Simulation summary

At the DD-RSH-CAM level, Mg substituting for Ga in GaAlSb2 (P-4m2, no. 115) (alloy with an ordered atomic arrangement) shows a closest magnesium–antimony distance, charge state -1 of 2.73 Å and a Mg dopant offset from the lattice site at q = -1 of 0.01 Å.